{"formula": "double perovskite Ca2FeOsO6", "sg": "P21/c", "case": "(010) surface, 11.0 Å film", "xc": "r2SCAN+rVV10", "remark": "doubtful: it includes the strain energy of another functional's geometry", "surface energy [J/m²]": 1.6}
{"formula": "hexagonal AuYSi", "sg": "P63mc, #186", "case": "(11-20) slab, 10.6 Å slab", "xc": "optB88-vdW", "surface energy [J/m²]": 1.6}